Computed values

oxygen vacancy (V_O) close to the interface between amorphous Al₂O₃ and amorphous SiO₂, at a depth of 4.4 Å in amorphous Al₂O₃ from interface 1, 3-fold coordinated by Al by HSE06 (remark: one site in one model; a metastable level; includes a wider rearrangement of the stack; not converged with the cell's size; a lower structure may be missing; this method missed its lab check) → transition level above valence band of amorphous Al2O3 (+2/+1) 3.74 eV, transition level below conduction band of amorphous Al2O3 (+2/+1) 1.70 eV, transition level above valence band of amorphous SiO2 (+2/+1) 4.26 eV, transition level below conduction band of amorphous SiO2 (+2/+1) 3.22 eV
interstitial H near the interface of amorphous Al2O3 on amorphous InGaZnO4, 2.1 Å into the amorphous InGaZnO4 from interface 1, bonded to 1 O at charge +1, bonded to 1 Zn at charge -1 by HSE06 (remark: one site in one model; one charge is only metastable; this method missed its lab check) → transition level above valence band of amorphous Al2O3 (+1/-1) 3.50 eV, transition level below conduction band of amorphous Al2O3 (+1/-1) 1.94 eV